DFT results

rhombohedral BaZr₄(PO₄)₆ [R3̄]; r²SCAN shifted to the HSE06 gap; ordinary refractive index at 589 nm 1.68; n_c(589 nm) 1.70
gamma-SeO₂; r²SCAN+rVV10 shifted to the HSE06 gap; refractive index at 589 nm for light polarized along a 2.14; index of refraction for b-polarized light (589 nm) 2.11; n_c(589 nm) 1.93; vs expt.: SeO2 (P42/mbc): refractive index 1.76 (at 589 nm, in the basal plane), refractive index 1.76 (at 589 nm)
orthorhombic BiMnS₂Cl [Pnma]; r²SCAN shifted to the HSE06 gap; refractive index at 589 nm for light polarized along a 2.82; index of refraction for b-polarized light (589 nm) 3.08; n_c(589 nm) 2.95
monoclinic C₁₁H₁₂Cl₄CuN₂ [C2/c]; r²SCAN+rVV10 shifted to the HSE06 gap; refractive index (589 nm, 35° from c) 1.73; index of refraction for b-polarized light (589 nm) 1.77; n (λ = 589 nm, E at 46° to a) 1.90
monoclinic Li₂Tl₃InBr₆ [C2/m]; r²SCAN+rVV10 shifted to the HSE06 gap; index of refraction for b-polarized light (589 nm) 2.32; refractive index (589 nm, 39° from c) 2.34; n (λ = 589 nm, E at 25° to a) 2.39
orthorhombic BaSrCuO₃ [Imm2]; r²SCAN shifted to the HSE06 gap; refractive index at 589 nm for light polarized along a 1.92; index of refraction for b-polarized light (589 nm) 2.99; n_c(589 nm) 2.08
monoclinic K₂Al₂H₂O₃ [C2/m]; r²SCAN shifted to the HSE06 gap; RI (589 nm, ⊥ bc plane) 1.57; index of refraction for b-polarized light (589 nm) 1.58; n_c(589 nm) 1.60
monoclinic Ba₂CrPaS₆ [P2₁/c]; r²SCAN shifted to the HSE06 gap; refractive index (589 nm, 23° from c) 3.12; index of refraction for b-polarized light (589 nm) 3.12; n (λ = 589 nm, E at 12° to a) 3.16
monoclinic ZnSbF₅ [P2₁/c]; r²SCAN shifted to the HSE06 gap; index of refraction at 589 nm for light polarized perpendicular to the ab-plane 1.64; index of refraction for b-polarized light (589 nm) 1.68; refractive index at 589 nm for light polarized along a 1.69
orthorhombic SmErCr₂O₈ [F222]; r²SCAN+U shifted to the HSE06 gap; refractive index at 589 nm for light polarized along a 2.62; index of refraction for b-polarized light (589 nm) 2.44; n_c(589 nm) 2.46
tetragonal Sr₃Fe₂O₅Br₂ [I4/mmm]; r²SCAN+U+rVV10 shifted to the HSE06 gap; ordinary refractive index at 589 nm 2.09; n_c(589 nm) 2.06
orthorhombic Ca₃MgTe₄ [Cmmm]; r²SCAN shifted to the HSE06 gap + SOC; refractive index at 589 nm for light polarized along a 2.71; index of refraction for b-polarized light (589 nm) 2.70; n_c(589 nm) 2.71
rhombohedral Ba₃ZnO₄ [R3̄c]; r²SCAN shifted to the HSE06 gap; ordinary refractive index at 589 nm 2.00; n_c(589 nm) 1.98
Nb3SeBr6Cl [P3m1]; r²SCAN+rVV10 shifted to the HSE06 gap; ordinary refractive index at 589 nm 2.46; n_c(589 nm) 3.01
trigonal ordered Rb₀.₅K₀.₅CdP [P3̄m1]; r²SCAN+rVV10 shifted to the HSE06 gap; ordinary refractive index at 589 nm 3.13; n_c(589 nm) 2.43
tetragonal LaCuOSe [P4/nmm]; r²SCAN shifted to the HSE06 gap; ordinary refractive index at 589 nm 2.77; n_c(589 nm) 2.63
monoclinic Cs₂K₃TlBr₆ [C2/m]; r²SCAN shifted to the HSE06 gap + SOC; refractive index (589 nm, 47° from c) 1.75; index of refraction for b-polarized light (589 nm) 1.75; n (λ = 589 nm, E at 33° to a) 1.77
monoclinic C₈H₄ClN₂OTl [P2₁/c]; r²SCAN+rVV10 shifted to the HSE06 gap; n (λ = 589 nm, E at 16° to a) 1.80; refractive index (589 nm, 22° from c) 2.13; index of refraction for b-polarized light (589 nm) 2.14
orthorhombic Cs₄NaNp₃O₁₂ [Immm]; r²SCAN shifted to the HSE06 gap; refractive index at 589 nm for light polarized along a 2.03; index of refraction for b-polarized light (589 nm) 2.01; n_c(589 nm) 1.99
Ag2FeI4 [I-42m]; r²SCAN+U+rVV10 shifted to the HSE06 gap; ordinary refractive index at 589 nm 2.19; n_c(589 nm) 2.20
NaY(SO4)2 [P21/m]; r²SCAN shifted to the HSE06 gap; index of refraction for b-polarized light (589 nm) 1.61; n (λ = 589 nm, E at 33° to a) 1.62; refractive index (589 nm, 40° from c) 1.67
tetragonal AgBiMo₂O₈ [I4̄m2]; r²SCAN shifted to the HSE06 gap + SOC; ordinary refractive index at 589 nm 2.20; n_c(589 nm) 2.38
triclinic (NH₄)₂Zn₅(HPO₃)₆·4H₂O [P1̄]; r²SCAN+rVV10 shifted to the HSE06 gap; n (λ = 589 nm, E at 31° to a) 1.56; index of refraction at 589 nm along a principal axis tilted 40° from b 1.58; refractive index (589 nm, 24° from c) 1.58
tetragonal PbF₄ [I4/mmm]; r²SCAN+rVV10 shifted to the HSE06 gap; ordinary refractive index at 589 nm 1.65; n_c(589 nm) 1.80
MoO(OH) [P21/m]; r²SCAN+U+rVV10 shifted to the HSE06 gap; RI (589 nm, ⊥ bc plane) 2.10; index of refraction for b-polarized light (589 nm) 2.19; n_c(589 nm) 2.21
rhombohedral Bi₃InTe₆ [R3m]; r²SCAN+rVV10 shifted to the HSE06 gap; ordinary refractive index at 589 nm 5.37; n_c(589 nm) 6.01
orthorhombic Zn(OH)F [Pnma]; r²SCAN shifted to the HSE06 gap; refractive index at 589 nm for light polarized along a 1.63; index of refraction for b-polarized light (589 nm) 1.63; n_c(589 nm) 1.61
monoclinic C₇H₆CoN₄ [C2/c]; r²SCAN+rVV10 shifted to the HSE06 gap; index of refraction for b-polarized light (589 nm) 1.63; refractive index (589 nm, 48° from c) 1.67; n (λ = 589 nm, E at 20° to a) 1.81
triclinic RbNpH₂Cl₈ [P1̄]; r²SCAN+rVV10 shifted to the HSE06 gap; index of refraction at 589 nm along a principal axis tilted 41° from b 1.75; refractive index (589 nm, 40° from c) 1.79; n (λ = 589 nm, E at 48° to a) 1.82
triclinic C₁₆H₁₄CoN₂O₅ [P1̄]; r²SCAN+rVV10 shifted to the HSE06 gap; refractive index (589 nm, 13° from c) 1.58; index of refraction at 589 nm along a principal axis tilted 13° from b 1.89; n (λ = 589 nm, E at 35° to a) 2.01
BiIn2Se4 [P4/nnc]; r²SCAN shifted to the HSE06 gap + SOC; ordinary refractive index at 589 nm 3.91; n_c(589 nm) 3.70
rhombohedral Ra₂PbThO₆ [R3̄]; r²SCAN shifted to the HSE06 gap + SOC; ordinary refractive index at 589 nm 2.13; n_c(589 nm) 2.12